{"formula": "GeSiO4", "sg": "C2", "case": "+0.8% biaxial strain in the (001) plane", "xc": "GGA-PBE", "energy relative to the unstrained cell [meV/atom]": 0.457, "mean in-plane stress, positive in tension [GPa]": 0.566}
{"formula": "SnGe2SiO8", "sg": "P3m1, No. 156", "xc": "rigid-ion Morse (force field)", "remark": "without LO-TO splitting", "highest zone-center phonon frequency [cm⁻¹]": 1066}
{"formula": "ordered InSb0.5P0.5", "sg": "P4mm, No. 99", "xc": "LDA", "volume [Å³ per atom]": 24.4}
{"formula": "Cu4OCl2", "sg": "I4/mmm, No. 139", "case": "at 9 GPa", "xc": "GLLB-SC", "theoretical band gap [eV]": 0.90}